Calculated properties

compound, symmetry, system, theory, remark, atomic volume [Å³/atom]
orthorhombic intermetallic Ti2NbSn, No. 63, -, r2SCAN meta-GGA, -, 18.0
hexagonal copper cadmium arsenide CuCdAs, No. 186, -, r2SCAN meta-GGA, -, 20.8
Ba2CuZnGa2, P-6m2, -, optB88-vdW, -, 28.5
trigonal titanium molybdenum hafnium carbide TiMoHfC3, No. 156, -, DFT (PBEsol), -, 13.4
orthorhombic barium yttrium oxide Ba2Y2O5, No. 46, -, B3LYP+SOC, -, 19.0
rhombohedral cadmium zinc telluride Cd3Zn4Te7, No. 160, -, Stillinger-Weber (force field), -, 30.6
trigonal cesium lithium cadmium oxide CsLiCdO2, No. 156, -, r2SCAN meta-GGA, -, 16.9
orthorhombic barium strontium palladium germanide BaSrPd2Ge6, No. 38, -, DFT (PBEsol), -, 20.7
monoclinic Cu4SnGeS6, No. 8, (100) in-plane biaxial strain of +3%, N12, -, 19.6
rhombohedral cesium gold phosphide Cs3Au3P2, No. 166, -, SCAN+rVV10, -, 31.6
monoclinic magnesium platinum silicide MgPt2Si2, No. 12, -, SOGGA11, -, 16.7
monoclinic manganese mercury chloride MnHgCl2, No. 12, -, SevenNet-0 (machine-learned potential), doubtful: it relaxed to a cell whose proportions differ from the given one's by over 8%, 31.0